formula & theory & distance between the newly bonded Ir and I atoms in the first product [Å] & Mayer bond order between the newly bonded Ir and I atoms in the first product & Hirshfeld charge q(Ir) in the first product [e] & length of the newly formed H–Cl bond in the second product [Å] & Mayer bond order of the second product's new hydrogen–chlorine bond \\
\hline
gas-phase reaction IrCl(CO)₃ + HI → IrI(CO)₃ + HCl & ωB97X-D3(BJ) & 2.62 & 0.75 & -0.04 & 1.28 & 0.99 \\